Computed values

BaMgBi2 (P4/nmm) was studied in DFT (PBEsol), where its volume per atom equals 33.2 A^3/atom.

A neutral C vacancy (next to 6 Hf) in Hf4MoC3N2 (R-3m) (30-atom cell, from the pure elements) was studied in PET-OMat-S (machine-learned potential), where its defect formation enthalpy ΔH_f equals 2.31 eV.

A neutral Te vacancy defect (site 1 of 2) in In₅Te₆ (C2/m) (33-atom supercell) was studied in r²SCAN+SOC, where its electronic DOS in a window of about ±0.4 eV centered on the Fermi energy equals 0.332 states/eV per atom.

A (11-20)-oriented surface of GeSi₃C (R-3m) (slab thickness = 3.6 Å) was studied in r²SCAN+SOC, where its vacuum work function equals 4.31 eV.

Within HSE03, Ga₃Bi (P4mm) is found to have an electronic DOS in a window of about ±0.4 eV centered on the Fermi energy of 0.424 states/eV per atom.

Hf on the Ti site in ZrTi₂N (Cmmm) (on 1 of 18 sublattice sites) was studied in MACE-MPA-0 (machine-learned potential), where its substitution energy equals 0.28 eV.

Within DFT (PBEsol), the (110) surface of Hf3Mn2Fe (P4/mmm) (8.8 Å film) is found to have a surface formation energy of 2.36 J/m2.

Within PET-OMat-S (machine-learned potential), Cs₄KH₅ (R-3m) is found to have an elastic stiffness c44 of 8.03 GPa, an isotropic Poisson ratio (VRH) of 0.210, a polycrystalline longitudinal sound velocity of 2.509 km/s, an isotropic aggregate V_S of 1.520 km/s and a Debye temperature from elastic constants of 158.9 K.